Computed values

crystal	system	method	shortest N-Ir distance [Å]	Bader charge of the N solute [e]	expansion normal to the boundary, relative to the clean one [Å]
N solute at the fcc Ir Σ7 (321)[-111] STGB	interstitial site, solute coverage 3.62 atoms/nm²	r2SCAN meta-GGA	2.01	-0.95	0.24